Task: estimate the PBE+D3(BJ) result for BiSb3Te6 [Cm].
Answer: cell length a 7.451 Å, lattice constant b 4.303 Å and unit-cell edge length c 20.08 Å

Q: What does DFT (PBEsol) give for the (11-20) surface plane of PbSbAsO6 [P312] (10.3 Å film)?
A: The surface energy σ is 0.88 J/m2.

Q: What does DFT (PBE) give for a neutral N vacancy (site 7 of 8) in ordered Ge0.5Si2.5N4 [Pm] (28-atom cell)?
A: The mean outward relaxation of the nearest neighbours around the defect is -0.088 Å and the displacement d_max of the most displaced host atom is 0.149 Å.

Q: What does DFT (PBE) give for the (010) surface plane of orthorhombic palladium monosilicide (3.5 Å film)?
A: The average nearest-neighbour interatomic distance is 2.349 Å, the extent of the slab's atomic coordinates along the surface normal is 1.423 Å and the separation of the closest pair of atoms is 2.349 Å.

Q: What does DFT (PBE) give for the (100) surface of FeCoN [Pmn21] (4.2 Å film)?
A: The magnetization M is 0.96 μB per atom.

Q: What does PW91 give for the (111) surface of Cd [Fm-3m] (17.7 Å film) (remark: doubtful: it includes the strain energy of another functional's geometry)?
A: The surface energy σ is 0.24 J/m2.
In the lab, Cd (phase not stated) shows a mean surface energy of 0.67 J/m² (573 K).

Q: What does EAM (force field) give for the (11-20) surface plane of PdNi [R-3m] (6.7 Å film)?
A: The surface energy σ is 1.77 J/m2.

Q: What does PBE0@PBE give for ordered In0.5Al0.5N [P3m1]?
A: The theoretical minimum direct band gap is 2.707 eV.
In experiments on In0.5Al0.5N (alloy, wurtzite, P63mc), the optical gap is 2.56 eV (film, sputtered on sapphire, degenerate n-type 10^20-10^21 cm-3, Burstein-Moss shifted).

Task: estimate the DFT (PBEsol) result for the (10-10) surface plane of ReFe3 [P6_3/mmc] (8.7 Å film) (remark: doubtful).
Answer: average nearest-neighbour interatomic distance 2.410 Å, extent of the slab's atomic coordinates along the surface normal 7.030 Å and separation of the closest pair of atoms 2.365 Å

Task: estimate the SCAN result for ZnGeAsP [I212121] (remark: doubtful: it includes the strain energy of another functional's geometry).
Answer: enthalpy of mixing ΔH_mix from the I-42d end members ZnGeAs2 and ZnGeP2 7.152 meV per atom

Task: estimate the revPBE result for the (11-20) surface plane of ordered In0.5Ga0.25Al0.25Sb [R3m] (11.4 Å film) (remark: doubtful: it includes the strain energy of another functional's geometry).
Answer: surface energy σ 0.34 J/m2

Task: estimate the vdW-DF-C09 result for Bi substituting for Fe in FeAl2O4 [Fd-3m] (1 in 4) (remark: doubtful).
Answer: N(E) within ~0.4 eV of EF 0.355 states/eV per atom and degree of spin polarisation around EF -40.07 %

Task: estimate the DFT (PBEsol) result for defect chalcopyrite zinc indium telluride.
Answer: ΔEf -0.32 eV/atom

Task: estimate the DFT (PBEsol) result for a (0001) thin film of Cu (copper) (about 10 Å thick, with Co for the outermost Cu).
Answer: magnetization M 0.67 μB per atom

Task: estimate the DFT-LDA result for a neutral Sn vacancy in MgCu4Sn [F-43m] (24-atom cell).
Answer: N(E) within ~0.4 eV of EF 0.333 states/eV per atom

Q: What does PBE+D3(BJ) give for HfNbS4 [P2/m]?
A: The lowest optical-branch frequency at the BZ center (negative for an imaginary mode) is 90.89 1/cm.